Within r²SCAN, cobalt in an interstitial position in tetragonal HfO₂ (remark: this charge state isn't settled) is found to have a d_NN(Co–O) at q = -3 of 1.93 Å.